Computed values

Task: estimate the r²SCAN result for Cr3NiB6 in Amm2.
Answer: mass per unit volume 5.83 g cm⁻³, energy above the convex hull of competing phases 22 meV per atom, atomization energy per atom 5.53 eV atom⁻¹ and total density of states (TDOS) at EF 0.40 per eV per atom

Task: estimate the r2SCAN+U result for BeAl2VO6 in Pnma.
Answer: mass per unit volume 4.03 g cm⁻³ and energy above the convex hull of competing phases 13 meV per atom

Q: What does r²SCAN give for Cs2HgPb in Cmcm?
A: The mass per unit volume is 5.70 g cm⁻³, the energy above the convex hull of competing phases is 10 meV per atom and the atomization energy per atom is 1.48 eV atom⁻¹.

Q: What does r2SCAN+rVV10 give for Cu3HgS8 in R-3?
A: The mass per unit volume is 5.22 g cm⁻³, the energy above the convex hull of competing phases is 39 meV per atom, the atomization energy per atom is 3.31 eV atom⁻¹ and the total density of states (TDOS) at EF is 0.45 per eV per atom.